Calculated properties

(1 0 0) orthorhombic ordered Cd0.2Hg0.6Zn0.2Se surface in #44, 8.5 Å thick / PET-MAD-S 1.6 (machine-learned potential) / E_surf 0.26 J/m^2
BaMg2P2O8 in P-3 / GGA-PBEsol / elastic modulus C33 102.2 GPa / elastic modulus C44 21.41 GPa / VRH Poisson's ratio 0.351 / longitudinal sound speed in the polycrystalline material 5.755 km/s / polycrystalline shear wave velocity 2.756 km/s / θD from the mean sound velocity 372.0 K
AgS2 in Pa-3, (001) surface, 9.2 Å film / GGA-PBEsol / calculated band gap 0.00 eV
ScAlN2 in R3m, S substituting for N (next to 4 Sc), 1 in 16 / LDA / calculated maximum gap around the Fermi energy 1.711 eV / calculated E_gap (HOMO-LUMO) 0.237 eV
(1 0 0) tetragonal Ir4Ru5 surface in #139, 12.1 Å thick / HSE / work function φ 4.40 eV
rhombohedral Na3TeF in #166, Se_Te center, substituted fraction x = 1/7 / SevenNet-0+D3(BJ) (machine-learned potential) / substitution energy -0.34 eV
(1 0 0) monoclinic Ag2Te2Se surface in #12, 13.8 Å thick / LDA / work function φ 5.23 eV
CuSn3O4, freestanding sheet / r²SCAN+D3(BJ) / average DOS within approximately ±0.4 eV of the Fermi level 0.111 states/eV per atom
zinc-blende BeSe in F-43m, P substituting for Be, 1 in 27 / GGA-PBEsol (remark: doubtful: the moment doesn't fit the electron count, so bands are partly filled on this k-mesh) / M_tot per cell 0.517 μ_B / largest on-site spin moment 0.168 μ_B
LaAu2Zn2 in I4/mmm, neutral Au vacancy, 25-atom cell / r²SCAN-L / average DOS within approximately ±0.4 eV of the Fermi level 0.581 states/eV per atom
fergusonite gadolinium orthoniobate, Re_Nb center, 12.5% Re-doped / GGA-PBEsol / M_tot per cell 58 μ_B / largest on-site spin moment 6.883 μ_B
monoclinic PdPt5Se12 in #12, V_Pt^{0} center (site 2 of 3), 36 atoms per supercell, pure elements as reference / rVV10 / energy of formation 2.67 eV
(11-20) trigonal LiGeBiTe3 surface in #156, 4.3 Å thick / LAK / IP 4.71 eV
trigonal Ni2PtCoSi5 in #156, As_Si center (site 5 of 5), substituted fraction x = 1/20 / HSE / average DOS within approximately ±0.4 eV of the Fermi level 0.268 states/eV per atom
orthorhombic Mn5B3 in #69 / r²SCAN / average DOS within approximately ±0.4 eV of the Fermi level 0.435 states/eV per atom / spin polarization around the Fermi energy 32.78 % / largest on-site spin moment 2.314 μ_B
Mg6ZnIn2 in P-62m, neutral Mg vacancy (12-fold site), 27-atom cell, from the pure elements / vdW-DF2 (remark: doubtful: it includes the strain energy of another functional's geometry) / energy of formation 0.26 eV